First-principles data

interstitial fluorine at the Σ3 (111)[1-10] symmetric tilt GB in IrAl (CsCl structure type), area per solute atom of 0.62 nm² by PBEsol (remark: not checked against measurements) → segregation energy from an interstitial site in bulk IrAl (negative if bound) (most stable site) -2.87 eV